Relaxed structures from a DFT study of these cases:
- an N vacancy with added 2 H near the interface of Si3N4 on the polar faces of GaN
- an N vacancy near the interface of Si3N4 on the polar faces of GaN

They can include metastable forms and reference structures, such as a clean host or a free molecule. Learned potentials proposed many of the starting structures, and made any amorphous part.

A periodic cell (Ga75H23N145Si50, charge +2, net moment 1 μB), relaxed in r2SCAN:
293
Lattice="11.4786 0 0 -0.4415 11.4701 0 -0.2932 -0.2245 23.9293" pbc="T T T"
H 7.248 10.284 0.033
N 10.155 1.223 0.449
N 0.028 6.623 0.553
N 9.179 4.398 0.693
N 1.68 0.424 0.85
N 6.988 1.957 0.805
N 3.834 2.707 0.845
N 0.757 3.559 0.844
N 6.126 4.974 0.771
N 2.161 8.85 0.843
N 10.534 9.627 0.795
N 4.297 11.084 0.788
N 3.05 5.771 0.876
N 8.3 7.347 0.939
N 5.261 8.072 0.905
N 7.415 10.394 1.022
Ga 8.733 2.491 1.252
Ga 9.229 10.964 1.325
Ga 0.398 1.672 1.363
Ga 5.686 3.163 1.411
Ga 10.946 4.868 1.426
Ga 4.746 6.256 1.418
Ga 1.778 7.024 1.375
Ga 10.129 7.833 1.356
Ga 0.835 10.175 1.395
Ga 6.525 0.264 1.45
Ga 3.367 0.894 1.459
Ga 2.578 4.078 1.469
Ga 7.84 5.552 1.466
Ga 3.911 9.331 1.499
Ga 6.993 8.605 1.57
N 0.35 1.734 3.344
N 8.791 2.495 3.275
N 10.098 7.839 3.324
N 9.216 10.927 3.311
N 6.528 0.185 3.409
N 3.467 0.938 3.412
N 5.647 3.25 3.374
N 2.563 3.994 3.415
N 10.962 4.828 3.35
N 7.868 5.54 3.391
N 4.806 6.31 3.394
N 1.682 7.083 3.365
N 3.902 9.355 3.422
N 0.806 10.115 3.375
N 6.996 8.603 3.478
Ga 1.675 0.443 3.987
Ga 10.087 1.228 3.991
Ga 7.007 1.986 3.953
Ga 3.892 2.725 4.025
Ga 0.796 3.502 3.997
Ga 9.206 4.257 3.979
Ga 6.091 5.018 4.015
Ga 3.014 5.799 3.981
Ga -0.062 6.597 4.025
Ga 8.345 7.325 4.018
Ga 2.115 8.855 4.025
Ga 10.524 9.636 3.985
Ga 7.451 10.419 4.009
Ga 5.221 8.075 4.06
Ga 4.338 11.149 4.055
N 7.002 1.974 5.932
N 9.211 4.264 5.94
N 1.68 0.447 5.97
N 10.089 1.214 5.964
N 3.891 2.732 5.982
N 0.8 3.504 5.961
N 6.1 5.018 5.965
N 3.006 5.799 5.954
N -0.083 6.582 5.987
N 8.332 7.331 5.974
N 5.22 8.086 6.005
N 2.123 8.868 5.983
N 10.52 9.63 5.962
N 7.45 10.401 5.974
N 4.337 11.15 6.007
Ga 7.87 5.533 6.537
Ga 6.554 0.199 6.591
Ga 3.439 0.955 6.617
Ga 0.376 1.724 6.619
Ga 8.756 2.481 6.576
Ga 5.663 3.224 6.578
Ga 2.569 4.014 6.593
Ga 10.975 4.782 6.589
Ga 4.769 6.287 6.587
Ga 1.701 7.081 6.595
Ga 10.081 7.867 6.617
Ga 6.996 8.613 6.567
Ga 3.887 9.365 6.609
Ga 0.804 10.144 6.622
Ga 9.213 10.906 6.608
N 8.752 2.488 8.539
N 5.656 3.208 8.538
N 7.856 5.529 8.494
N 4.77 6.273 8.542
N 6.986 8.612 8.548
N 6.549 0.178 8.565
N 3.445 0.952 8.584
N 0.39 1.724 8.604
N 2.571 4.011 8.562
N 10.988 4.793 8.555
N 1.697 7.089 8.55
N 10.051 7.892 8.624
N 3.887 9.35 8.56
N 0.81 10.143 8.61
N 9.215 10.909 8.581
Ga 9.205 4.284 9.102
Ga 6.091 4.985 9.13
Ga -0.068 6.602 9.147
Ga 8.272 7.297 9.101
Ga 5.207 8.061 9.126
Ga 10.087 1.232 9.185
Ga 6.988 1.962 9.181
Ga 3.887 2.739 9.206
Ga 0.83 3.51 9.234
Ga 2.994 5.792 9.188
Ga 2.131 8.858 9.223
Ga 7.449 10.398 9.176
Ga 4.323 11.134 9.17
Ga 1.708 0.444 9.283
Ga 10.542 9.695 9.29
N 9.182 4.395 11.037
N 10.061 1.277 11.13
N 6.097 4.934 11.086
N 2.986 5.806 11.143
N -0.094 6.688 11.085
N 5.294 8.016 11.072
N 4.304 11.084 11.123
N 7.001 1.926 11.158
N 3.889 2.755 11.175
N 0.814 3.548 11.242
N 2.178 8.84 11.191
N 7.467 10.313 11.161
N 1.749 0.461 11.29
N 10.62 9.831 11.365
Ga 7.186 8.383 11.468
Ga 10.958 4.895 11.626
Ga 7.809 5.663 11.583
Ga 6.513 0.103 11.722
Ga 8.761 2.59 11.675
Ga 4.787 6.229 11.675
Ga 10.074 8.011 11.68
Ga 3.983 9.266 11.729
Ga 3.529 0.971 11.83
Ga 5.666 3.181 11.772
Ga 1.68 7.071 11.809
Ga 0.35 1.73 11.858
Ga 2.594 4.054 11.922
Ga 9.134 11.037 11.85
Ga 0.996 10.144 12.017
H 0.188 1.53 13.393
H 3.951 1.161 13.474
N 8.938 3.003 13.521
N 8.169 5.869 13.522
N 6.996 8.23 13.523
N 6.137 -0.045 13.559
N 10.814 5.241 13.573
N 5.052 6.059 13.579
N 10.093 7.893 13.712
N 4.083 8.67 13.743
H 6.96 9.222 13.748
N 5.569 3.131 13.837
N 2.946 4.276 13.795
N 1.458 7.122 13.75
N 9.015 0.046 13.946
H -0.011 4.543 13.996
Si 9.171 4.61 14.039
N 1.579 9.809 13.972
H 6.538 3.348 14.089
H 10.297 8.827 14.085
H 4.311 9.604 14.123
Si 8.436 7.401 14.192
Si 5.423 7.546 14.215
Si 4.556 4.61 14.349
Si -0.096 6.767 14.326
H 0.435 2.67 14.435
Si 5.477 1.301 14.505
Si 2.412 8.349 14.501
H 9.329 11.063 14.502
Si 8.809 1.787 14.707
Si 6.965 11.294 14.685
N 0.537 3.425 15.121
N 7.216 1.452 15.268
Si 2.173 3.897 15.266
Si 0.916 10.607 15.265
N 1.504 0.815 15.5
N 9.205 4.37 15.706
N 10.677 10.619 15.66
N 3.369 2.723 15.833
N 8.489 7.892 15.845
N 4.628 0.421 15.892
N 10.084 1.854 15.892
N 5.712 7.656 15.895
N 6.607 10.175 15.904
N -0.368 6.779 16.034
N 4.713 4.817 16.074
Si 10.607 3.475 16.16
N 2.819 8.036 16.173
Si -0.127 0.801 16.272
Si 3.006 1.169 16.29
H 9.024 5.122 16.359
N 1.954 5.247 16.397
Si 7.043 8.602 16.473
Si 9.825 7.581 16.929
Si 4.385 7.915 16.919
N 1.301 10.029 16.898
Si 5.259 10.86 16.925
Si 4.54 3.324 16.978
H 6.413 2.04 17.051
Si 3.456 5.38 17.202
Si 0.513 5.725 17.19
Si -0.355 10.196 17.305
N 4.26 9.56 17.535
N 11.06 4.202 17.607
Si 2.517 9.161 17.622
N 5.685 2.332 17.709
H 6.815 6.037 17.834
N 2.576 1.35 17.927
N 10.311 8.913 17.942
N -0.163 0.312 17.984
N 9.393 6.425 18.087
N 4.082 6.68 18.098
N 6.847 0.104 18.164
N 3.496 3.987 18.187
N 7.092 8.758 18.163
H 2.051 0.604 18.358
N 0.604 6.738 18.599
H 8.718 2.129 18.687
Si 7.921 5.979 18.804
Si 2.674 2.722 18.943
Si 7.369 10.358 18.895
N 9.639 2.193 19.114
Si 10.054 3.87 19.062
Si 5.9 1.265 19.155
N 8.354 4.415 19.336
N 2.107 8.839 19.34
Si 10.358 0.677 19.426
Si 10.565 6.496 19.388
N 8.98 10.662 19.5
Si 6.502 8.114 19.741
Si 10.108 9.288 19.659
Si 4.283 6.26 19.838
N 4.973 -0.084 19.949
N 1.304 3.019 19.969
Si 1.607 7.258 19.96
N 3.83 2.28 20.106
N 10.929 4.959 20.076
N 5.429 4.886 20.165
N 2.569 5.849 20.271
N 7.499 6.848 20.252
N 9.893 7.76 20.319
N 4.892 7.911 20.274
N 6.64 9.745 20.325
N 6.407 2.459 20.366
Si 7.118 4.023 20.446
N 2.141 0.312 20.505
Si 1.127 4.64 20.625
N -0.029 9.882 20.597
Si 1.718 10.058 20.593
Si 3.776 0.725 20.801
Si 4.9 3.352 20.762
Si 4.776 9.727 20.814
N 10.987 0.927 21.133
Si 1.128 1.588 21.061
H -0.388 10.697 21.115
Si 8.694 7.36 21.485
H 0.162 8.222 21.528
N 0.702 7.357 21.566
N 3.134 9.868 21.681
Si 7.256 10.088 21.93
N 8.36 0.277 22.147
N 7.361 4.292 22.179
N 0.772 4.82 22.329
N 8.203 8.738 22.324
N 4.514 3.625 22.415
N 9.547 6.016 22.367
N 5.525 10.137 22.41
H 7.558 0.821 22.491
N 4.075 0.929 22.475
Si 9.798 1.249 22.509
N 1.672 2.29 22.542
N 10.118 3.024 22.524
H 5.489 6.11 22.567
Si -0.163 6.228 22.663
Si 8.966 4.385 22.846
Si 5.782 4.714 22.951
Si 4.047 10.819 22.97
Si 3.425 2.395 23.054
Si 0.377 3.342 23.052
H 10.172 9.388 23.703
H 5.008 7.903 23.814
H 1.924 8.624 23.751
H 7.95 7.275 23.857

A periodic cell (Ga75H23N145Si50, charge +2, net moment 1 μB), relaxed in r2SCAN:
293
Lattice="11.4786 0 0 -0.4415 11.4701 0 -0.2932 -0.2245 23.9293" pbc="T T T"
H 7.254 10.285 0.033
N 10.168 1.23 0.449
N 0.045 6.628 0.548
N 9.192 4.403 0.692
N 1.701 0.436 0.844
N 7.005 1.963 0.819
N 3.852 2.713 0.847
N 0.773 3.566 0.841
N 6.145 4.979 0.775
N 2.188 8.857 0.831
N 10.551 9.636 0.789
N 4.317 11.088 0.792
N 3.078 5.774 0.876
N 8.319 7.353 0.941
N 5.284 8.075 0.911
N 7.429 10.397 1.021
Ga 8.75 2.5 1.257
Ga 10.149 7.839 1.349
Ga 9.241 10.973 1.316
Ga 0.414 1.678 1.356
Ga 5.704 3.172 1.417
Ga 10.959 4.871 1.419
Ga 4.771 6.26 1.426
Ga 1.803 7.029 1.355
Ga 0.86 10.183 1.373
Ga 6.544 0.267 1.456
Ga 3.388 0.9 1.456
Ga 2.595 4.084 1.465
Ga 7.858 5.559 1.468
Ga 3.936 9.334 1.502
Ga 7.015 8.611 1.575
N 0.368 1.74 3.339
N 8.81 2.511 3.285
N 10.977 4.828 3.344
N 1.718 7.091 3.346
N 10.126 7.849 3.321
N 9.227 10.941 3.304
N 6.555 0.189 3.418
N 3.494 0.948 3.409
N 5.672 3.264 3.385
N 2.583 4.002 3.412
N 7.891 5.553 3.396
N 4.838 6.317 3.406
N 3.934 9.359 3.428
N 0.84 10.126 3.353
N 7.024 8.608 3.484
Ga 10.554 9.663 3.946
Ga 1.699 0.454 3.974
Ga 10.104 1.24 3.989
Ga 7.028 1.992 3.958
Ga 3.915 2.736 4.023
Ga 0.815 3.507 3.99
Ga 9.22 4.272 3.994
Ga 6.125 5.03 4.037
Ga 3.044 5.805 3.974
Ga -0.023 6.594 3.99
Ga 8.372 7.334 4.022
Ga 2.14 8.862 4.011
Ga 7.472 10.418 4.024
Ga 5.255 8.082 4.078
Ga 4.361 11.157 4.055
N 7.021 1.976 5.94
N 3.044 5.801 5.95
N -0.024 6.568 5.943
N 10.561 9.679 5.911
N 1.706 0.469 5.955
N 10.101 1.228 5.964
N 3.916 2.747 5.979
N 0.818 3.511 5.955
N 9.217 4.289 5.965
N 6.148 5.036 5.995
N 8.393 7.35 5.986
N 5.266 8.092 6.033
N 2.15 8.877 5.97
N 7.47 10.386 6
N 4.359 11.16 6.006
Ga 10.18 7.897 6.49
Ga 6.575 0.198 6.599
Ga 3.463 0.969 6.609
Ga 0.392 1.733 6.611
Ga 8.77 2.496 6.583
Ga 5.687 3.234 6.579
Ga 2.587 4.021 6.588
Ga 10.992 4.787 6.578
Ga 7.907 5.584 6.608
Ga 4.799 6.291 6.6
Ga 1.744 7.085 6.577
Ga 7.051 8.591 6.632
Ga 3.914 9.373 6.6
Ga 0.838 10.167 6.6
Ga 9.233 10.915 6.601
N 8.752 2.503 8.547
N 5.657 3.199 8.539
N 10.983 4.792 8.547
N 1.736 7.091 8.532
N 10.319 7.998 8.463
N 3.887 9.364 8.549
N 6.561 0.168 8.574
N 3.457 0.965 8.572
N 0.389 1.728 8.597
N 2.572 4.014 8.558
N 7.858 5.581 8.582
N 4.783 6.274 8.561
H 9.331 7.807 8.586
N 7.021 8.567 8.632
N 0.851 10.18 8.586
N 9.218 10.911 8.579
Ga 9.199 4.299 9.128
Ga -0.01 6.572 9.116
Ga 5.175 8.079 9.133
Ga 10.085 1.241 9.185
Ga 6.992 1.959 9.184
Ga 3.884 2.739 9.21
Ga 0.831 3.509 9.232
Ga 6.074 4.957 9.154
Ga 3.007 5.787 9.193
Ga 2.133 8.867 9.21
Ga 7.457 10.382 9.196
Ga 4.321 11.144 9.172
Ga 1.726 0.466 9.276
Ga 10.598 9.772 9.283
Ga 7.856 7.168 9.714
N -0.074 6.639 11.045
N 10.046 1.257 11.129
N 9.164 4.364 11.062
N 6.04 4.908 11.119
N 2.969 5.794 11.144
N 5.186 8.035 11.085
N 4.267 11.089 11.116
N 6.979 1.942 11.161
N 3.854 2.738 11.17
N 0.801 3.531 11.238
N 2.124 8.837 11.177
N 7.435 10.367 11.174
N 1.71 0.441 11.266
N 10.574 9.797 11.345
Ga 10.944 4.869 11.632
Ga 10.08 7.943 11.563
Ga 6.458 0.149 11.725
Ga 8.751 2.561 11.692
Ga 7.744 5.532 11.709
Ga 4.747 6.227 11.716
Ga 6.885 8.63 11.726
Ga 5.614 3.151 11.797
Ga 1.67 7.059 11.807
Ga 3.893 9.298 11.762
Ga 3.474 0.96 11.87
Ga 0.337 1.715 11.854
Ga 2.579 4.042 11.929
Ga 9.118 11.032 11.882
Ga 0.952 10.134 12.019
H 0.182 1.51 13.389
H 3.769 1.105 13.452
N 8.935 2.965 13.539
N 6.095 -0.025 13.554
N 10.8 5.221 13.57
N 8.149 5.817 13.558
N 5.021 6.081 13.602
N 10.015 7.855 13.611
N 6.972 8.256 13.562
N 1.42 7.125 13.737
N 4.056 8.68 13.746
N 2.938 4.274 13.797
N 9.02 0.001 13.928
N 5.557 3.111 13.866
H 10.224 8.805 13.938
H -0.012 4.54 14
N 1.551 9.8 13.962
H 6.532 3.347 14.086
Si 9.17 4.574 14.063
H 4.276 9.613 14.135
Si 8.348 7.41 14.163
Si 5.464 7.59 14.204
Si -0.143 6.77 14.295
H 0.435 2.658 14.439
Si 4.543 4.628 14.363
Si 2.393 8.34 14.5
H 9.324 11.009 14.499
Si 5.564 1.309 14.58
Si 6.954 11.188 14.63
Si 8.819 1.73 14.71
N 0.531 3.416 15.121
N 7.242 1.381 15.268
Si 2.166 3.894 15.269
Si 0.907 10.602 15.263
N 1.507 0.808 15.503
N 9.2 4.346 15.726
N 10.671 10.618 15.659
N 3.358 2.728 15.844
N 8.478 7.875 15.831
N 4.642 0.44 15.905
N 10.088 1.835 15.894
N 5.702 7.645 15.9
N 6.591 10.169 15.921
N -0.389 6.784 16.009
N 4.705 4.82 16.085
Si 10.605 3.458 16.168
N 2.807 8.032 16.171
Si -0.12 0.792 16.279
Si 3.008 1.17 16.29
H 9.034 5.115 16.364
N 1.946 5.249 16.391
Si 7.035 8.594 16.456
Si 9.804 7.578 16.913
Si 4.379 7.914 16.911
N 1.293 10.02 16.893
Si 5.268 10.858 16.932
Si 4.532 3.329 16.986
H 6.424 2.057 17.073
Si 3.443 5.382 17.207
Si 0.503 5.733 17.172
Si -0.361 10.186 17.301
N 4.251 9.563 17.528
N 11.064 4.201 17.605
Si 2.513 9.16 17.618
N 5.686 2.345 17.719
H 6.811 6.032 17.836
N 2.582 1.344 17.931
N 10.298 8.907 17.934
N -0.158 0.304 17.988
N 9.391 6.42 18.079
N 4.067 6.685 18.099
N 6.85 0.109 18.172
N 3.486 3.99 18.194
N 7.093 8.756 18.155
H 2.063 0.594 18.362
N 0.601 6.743 18.584
H 8.72 2.129 18.701
Si 7.921 5.975 18.801
Si 2.672 2.719 18.947
Si 7.372 10.354 18.89
N 9.647 2.193 19.113
Si 10.059 3.871 19.061
Si 5.904 1.265 19.162
N 8.357 4.412 19.337
N 2.107 8.84 19.338
Si 10.363 0.674 19.426
Si 10.565 6.498 19.376
N 8.981 10.662 19.501
Si 6.505 8.113 19.732
Si 10.108 9.286 19.652
Si 4.281 6.263 19.834
Si 1.606 7.259 19.949
N 4.976 -0.082 19.953
N 1.3 3.017 19.97
N 3.827 2.283 20.114
N 10.934 4.965 20.071
N 5.43 4.888 20.165
N 7.501 6.847 20.25
N 2.565 5.849 20.266
N 9.895 7.758 20.313
N 4.895 7.912 20.272
N 6.644 9.743 20.322
N 6.408 2.461 20.372
Si 7.121 4.024 20.446
N 2.144 0.31 20.511
Si 1.13 4.642 20.62
N -0.028 9.881 20.592
Si 1.72 10.056 20.593
Si 3.779 0.726 20.805
Si 4.901 3.356 20.763
Si 4.781 9.724 20.813
N 10.991 0.925 21.136
Si 1.133 1.587 21.064
H -0.388 10.694 21.11
Si 8.698 7.36 21.48
H 0.163 8.224 21.52
N 0.704 7.36 21.558
N 3.139 9.867 21.683
Si 7.264 10.086 21.926
N 8.367 0.277 22.15
N 7.369 4.294 22.18
N 0.779 4.824 22.325
N 8.211 8.737 22.324
N 4.523 3.629 22.419
N 9.554 6.019 22.367
N 5.533 10.135 22.41
H 7.565 0.82 22.492
N 4.083 0.93 22.479
Si 9.806 1.252 22.506
N 1.682 2.294 22.543
N 10.128 3.027 22.523
H 5.499 6.114 22.57
Si -0.157 6.232 22.655
Si 8.976 4.388 22.843
Si 0.388 3.346 23.048
Si 5.793 4.717 22.953
Si 4.058 10.819 22.97
Si 3.436 2.398 23.055
H 1.964 8.634 23.738
H 10.182 9.395 23.697
H 5.032 7.904 23.82
H 7.965 7.283 23.859

A periodic cell (Ga75H23N145Si50, charge +2, net moment 1 μB), relaxed in r2SCAN:
293
Lattice="11.4786 0 0 -0.4415 11.4701 0 -0.2932 -0.2245 23.9293" pbc="T T T"
H 7.259 10.287 0.033
N 10.176 1.235 0.448
N 0.052 6.63 0.545
N 9.2 4.405 0.691
N 1.71 0.438 0.849
N 7.013 1.968 0.821
N 3.859 2.714 0.848
N 0.779 3.569 0.841
N 6.151 4.981 0.773
N 2.197 8.858 0.828
N 10.561 9.639 0.781
N 4.324 11.09 0.792
N 3.085 5.775 0.881
N 8.326 7.356 0.939
N 5.291 8.077 0.912
N 7.436 10.401 1.021
Ga 8.759 2.504 1.252
Ga 1.808 7.031 1.349
Ga 10.159 7.842 1.337
Ga 9.251 10.977 1.303
Ga 6.549 0.272 1.447
Ga 0.422 1.682 1.351
Ga 5.709 3.175 1.414
Ga 10.965 4.875 1.416
Ga 4.78 6.26 1.421
Ga 0.869 10.184 1.368
Ga 3.398 0.902 1.455
Ga 2.6 4.083 1.462
Ga 7.865 5.559 1.461
Ga 3.944 9.337 1.498
Ga 7.024 8.614 1.57
N 0.379 1.743 3.337
N 8.818 2.516 3.285
N 10.983 4.83 3.343
N 1.727 7.092 3.345
N 10.14 7.852 3.311
N 9.243 10.948 3.292
N 6.56 0.196 3.412
N 3.505 0.947 3.412
N 5.68 3.266 3.386
N 2.591 4 3.412
N 7.899 5.553 3.39
N 4.847 6.316 3.406
N 3.944 9.36 3.428
N 0.852 10.127 3.351
N 7.035 8.612 3.485
Ga 10.564 9.664 3.938
Ga 1.709 0.457 3.969
Ga 10.115 1.247 3.982
Ga 7.037 1.997 3.954
Ga 3.924 2.735 4.021
Ga 0.822 3.51 3.987
Ga 9.228 4.276 3.995
Ga 6.136 5.03 4.034
Ga 3.05 5.803 3.966
Ga -0.013 6.596 3.987
Ga 8.391 7.33 4.001
Ga 2.149 8.862 4.007
Ga 7.488 10.434 3.998
Ga 5.262 8.081 4.064
Ga 4.372 11.158 4.055
N 7.031 1.98 5.942
N 3.052 5.797 5.946
N -0.015 6.571 5.941
N 10.572 9.68 5.902
N 1.718 0.47 5.954
N 10.113 1.241 5.959
N 3.925 2.742 5.981
N 0.823 3.515 5.952
N 9.22 4.298 5.971
N 6.159 5.035 5.999
N 8.413 7.344 5.967
N 5.283 8.088 6.03
N 2.164 8.874 5.97
N 7.493 10.41 5.971
N 4.376 11.152 6.014
Ga 10.189 7.9 6.497
Ga 7.088 8.606 6.526
Ga 6.592 0.202 6.596
Ga 3.474 0.963 6.611
Ga 0.403 1.736 6.61
Ga 8.78 2.504 6.587
Ga 5.695 3.233 6.581
Ga 2.592 4.013 6.58
Ga 10.998 4.791 6.58
Ga 7.912 5.593 6.617
Ga 4.806 6.284 6.581
Ga 1.752 7.081 6.573
Ga 3.926 9.364 6.591
Ga 0.849 10.168 6.592
Ga 9.257 10.927 6.585
N 10.359 8.004 8.446
N 5.662 3.193 8.542
N 10.984 4.799 8.547
N 4.754 6.197 8.549
N 1.764 7.084 8.531
N 7.088 8.674 8.544
N 6.585 0.159 8.58
N 3.475 0.944 8.575
N 0.405 1.731 8.594
N 8.759 2.52 8.554
N 2.562 3.976 8.551
N 7.843 5.626 8.601
H 6.146 9.091 8.564
N 3.901 9.343 8.556
N 0.862 10.183 8.574
N 9.279 10.946 8.562
H 9.421 7.716 8.713
Ga 9.194 4.327 9.141
Ga 0.01 6.576 9.121
Ga 10.109 1.269 9.198
Ga 7 1.964 9.193
Ga 3.889 2.721 9.219
Ga 0.819 3.503 9.244
Ga 6.09 4.937 9.177
Ga 2.962 5.723 9.205
Ga 2.102 8.873 9.226
Ga 7.568 10.491 9.24
Ga 4.338 11.136 9.198
Ga 1.733 0.463 9.283
Ga 4.871 7.899 9.278
Ga 10.616 9.766 9.293
Ga 7.85 7.203 9.771
N -0.07 6.628 11.034
N 10.038 1.242 11.138
N 9.144 4.37 11.069
N 6.025 4.894 11.132
N 2.955 5.773 11.148
N 5.133 8.012 11.132
N 4.268 11.077 11.13
N 6.977 1.932 11.164
N 3.846 2.724 11.173
N 0.786 3.523 11.242
N 2.115 8.832 11.182
N 7.439 10.353 11.182
N 1.7 0.427 11.263
N 10.568 9.791 11.315
Ga 6.461 0.139 11.741
Ga 8.751 2.554 11.707
Ga 10.93 4.871 11.659
Ga 10.14 7.946 11.661
Ga 6.88 8.592 11.717
Ga 5.602 3.126 11.814
Ga 7.712 5.484 11.785
Ga 4.72 6.184 11.765
Ga 1.66 7.048 11.827
Ga 3.863 9.311 11.825
Ga 3.457 0.947 11.886
Ga 0.331 1.704 11.863
Ga 2.562 4.02 11.947
Ga 9.129 11.011 11.931
Ga 0.931 10.123 12.045
H 0.187 1.495 13.396
H 3.711 1.078 13.454
N 8.933 2.951 13.549
N 6.105 -0.019 13.565
N 10.783 5.203 13.578
N 8.074 5.777 13.613
N 5.005 6.068 13.626
N 9.97 7.812 13.553
N 6.963 8.242 13.55
N 1.385 7.127 13.734
N 2.939 4.258 13.803
N 4.045 8.67 13.763
N 9.036 -0.018 13.939
N 5.562 3.096 13.88
H -0.024 4.539 14.009
N 1.562 9.811 13.963
H 6.537 3.345 14.089
Si 9.154 4.568 14.081
Si 8.395 7.427 14.133
Si 5.471 7.58 14.212
H 4.257 9.591 14.181
Si -0.234 6.835 14.251
Si 4.54 4.611 14.385
H 0.436 2.654 14.454
Si 2.363 8.326 14.506
H 9.337 10.969 14.508
Si 5.601 1.307 14.611
Si 6.968 11.169 14.636
Si 8.837 1.717 14.723
N 0.534 3.408 15.138
N 7.263 1.363 15.287
Si 2.161 3.894 15.28
Si 0.89 10.601 15.26
N 1.516 0.807 15.505
N 9.193 4.334 15.742
N 10.665 10.643 15.675
N 8.467 7.863 15.828
N 4.654 0.445 15.91
N 10.096 1.837 15.909
N 3.362 2.73 15.853
N 5.694 7.64 15.905
N 6.589 10.156 15.924
N -0.401 6.797 15.992
N 4.709 4.817 16.099
Si 10.606 3.461 16.178
N 2.797 8.029 16.175
Si -0.106 0.802 16.293
Si 3.014 1.169 16.29
H 9.029 5.114 16.368
N 1.949 5.252 16.393
Si 7.039 8.578 16.454
Si 9.797 7.586 16.896
Si 4.371 7.913 16.911
N 1.286 10.019 16.891
Si 5.272 10.851 16.935
Si 4.532 3.328 17
H 6.433 2.064 17.085
Si 0.496 5.755 17.148
Si 3.439 5.381 17.214
Si -0.368 10.192 17.302
N 4.245 9.563 17.527
N 11.069 4.213 17.608
Si 2.505 9.161 17.614
N 5.69 2.346 17.729
H 6.808 6.034 17.842
N 2.592 1.34 17.935
N 10.291 8.912 17.934
N -0.145 0.311 18.004
N 9.391 6.429 18.077
N 4.065 6.686 18.103
N 6.853 0.106 18.174
N 3.484 3.99 18.204
N 7.092 8.754 18.157
H 2.062 0.593 18.358
N 0.602 6.752 18.575
H 8.727 2.137 18.706
Si 7.925 5.98 18.799
Si 7.377 10.351 18.889
Si 2.67 2.716 18.951
N 9.653 2.2 19.121
Si 10.065 3.88 19.059
Si 5.912 1.261 19.164
N 8.36 4.417 19.337
N 2.11 8.844 19.339
Si 10.367 0.679 19.428
Si 10.566 6.507 19.366
N 8.982 10.666 19.505
Si 10.11 9.289 19.648
Si 6.507 8.112 19.731
Si 4.28 6.265 19.834
Si 1.605 7.261 19.941
N 4.981 -0.08 19.958
N 1.296 3.016 19.972
N 3.821 2.287 20.126
N 10.936 4.976 20.072
N 5.431 4.891 20.17
N 2.564 5.851 20.265
N 7.504 6.848 20.253
N 9.899 7.762 20.314
N 4.897 7.912 20.275
N 6.647 9.742 20.323
N 6.409 2.462 20.374
Si 7.123 4.028 20.443
N 2.148 0.31 20.517
Si 1.13 4.646 20.615
N -0.026 9.882 20.595
Si 1.721 10.056 20.593
Si 3.782 0.727 20.808
Si 4.903 3.357 20.763
Si 4.785 9.723 20.814
N 10.995 0.926 21.142
Si 1.136 1.588 21.065
H -0.386 10.694 21.113
Si 8.701 7.363 21.476
H 0.165 8.227 21.518
N 0.708 7.364 21.558
N 3.143 9.868 21.686
Si 7.269 10.086 21.924
N 8.372 0.278 22.154
N 7.374 4.295 22.18
N 0.785 4.827 22.324
N 8.214 8.737 22.329
N 4.529 3.63 22.422
N 9.558 6.022 22.369
N 5.539 10.134 22.413
H 7.567 0.822 22.489
N 4.088 0.931 22.483
Si 9.811 1.255 22.501
N 1.687 2.295 22.546
N 10.132 3.03 22.524
H 5.505 6.117 22.574
Si -0.152 6.234 22.647
Si 8.981 4.392 22.838
Si 5.799 4.719 22.948
Si 0.393 3.35 23.045
Si 4.062 10.819 22.967
Si 3.441 2.4 23.053
H 1.973 8.635 23.736
H 10.195 9.398 23.688
H 5.04 7.907 23.821
H 7.972 7.289 23.857
